Formula & Method & ΔE$_f$ [eV atom⁻¹] \\
\hline
delafossite SmCuO$_2$ & r²SCAN & -2.50 \\